{"formula": "GaInO4Zn", "sg": "No. 10", "case": "W-on-Ga substitution (W_Ga), Ga and Zn ordered in rows, charge +1, spin 1, about Cs symmetry, nucleus: Zn with 4 O at 1.95 to 2.03 Å, 3.24 Å from the atom with the most spin, mean of 2 alike", "xc": "DD-PBE0 on HSE06 geometries", "remark": "the sign means little, as η is near 1", "⁶⁷Zn quadrupolar coupling constant C_Q [MHz]": 8.70}
{"formula": "OZn", "case": "vacancy–Li defect pair (V_Zn–Li_Zn), charge -1, spin 1, about C1 symmetry, nucleus: Zn with 4 O at 1.95 to 1.97 Å, 1.97 Å from the atom with the most spin, the higher in isotropic coupling's size of 2 such", "xc": "HSE06", "⁶⁷Zn quadrupolar coupling constant C_Q [MHz]": 11.0, "EFG asymmetry parameter η": 0.35, "integrated spin magnetization in the atom's Voronoi volume [electrons]": 0.004, "s-orbital spin population in the atom's PAW sphere [electrons]": -0.005, "p-projected spin magnetization within the atom's PAW sphere [electrons]": -0.007, "N_d↑ − N_d↓ in the atom's PAW sphere [electrons]": 0.016}